DFT results

Task: estimate the r²SCAN + SOC result for electrons in the conduction band of WMoSe4 in P-6m2 (remark: The undoped crystal's own electrons and holes change the coefficient by 10 μV/K or more up to 10¹⁸ per cm³ at 900 K, and the second set's often at heavier doping and lower temperature too. Those values hang on the gap, and on giving electrons and holes the same relaxation time. r2SCAN usually makes a gap too narrow. HSE06 gives these bands a gap of 1.30 eV).
Answer: Seebeck coefficient at 900 K (doping 1e+18 per cm³) -537 μV/K, Seebeck coefficient at 900 K (doping 1e+19 per cm³) -538 μV/K, Seebeck coefficient at 900 K (doping 1e+20 per cm³) -344 μV/K and Seebeck coefficient at 900 K (doping 1e+21 per cm³) -158 μV/K

Task: estimate the r²SCAN + SOC result for valence-band holes in Sb2Se2S in R3m (remark: The undoped crystal's own electrons and holes change the coefficient by 10 μV/K or more up to 10¹⁸ per cm³ at 600 K and up to 10¹⁹ at 900 K, and the second set's often at heavier doping and lower temperature too. Those values hang on the gap, and on giving electrons and holes the same relaxation time. r2SCAN usually makes a gap too narrow. HSE06 gives these bands a gap of 0.55 eV).
Answer: Seebeck coefficient at 900 K (doping 1e+18 per cm³) 35 μV/K, Seebeck coefficient at 900 K (doping 1e+19 per cm³) 272 μV/K, Seebeck coefficient at 900 K (doping 1e+20 per cm³) 317 μV/K and Seebeck coefficient at 900 K (doping 1e+21 per cm³) 142 μV/K

Q: What does HSE06 give for holes in TmBi in Fm-3m?
A: The Seebeck coefficient at 900 K (doping 1e+18 per cm³) is -15 μV/K, the Seebeck coefficient at 900 K (doping 1e+19 per cm³) is -15 μV/K, the Seebeck coefficient at 900 K (doping 1e+20 per cm³) is -13 μV/K and the Seebeck coefficient at 900 K (doping 1e+21 per cm³) is 15 μV/K.

Q: What does r²SCAN + SOC give for electrons in the conduction band of HgZnTe2 in Pmn21 (remark: The undoped crystal's own electrons and holes change the coefficient by 10 μV/K or more up to 10¹⁸ per cm³ at 900 K, and the second set's often at heavier doping and lower temperature too. Those values hang on the gap, and on giving electrons and holes the same relaxation time. r2SCAN usually makes a gap too narrow. HSE06 gives these bands a gap of 0.72 eV)?
A: The Seebeck coefficient at 900 K (doping 1e+18 per cm³) is -192 μV/K and the Seebeck coefficient at 900 K (doping 1e+19 per cm³) is -131 μV/K.